BaSrO8 (space group P2/m) (1 + 1 superlattice) was studied in DFT (PBEsol), where its mean bond length at the Sr site for 10-fold coordination equals 2.594 Å and its mean bond length at the Ba site for 10-fold coordination equals 2.718 Å.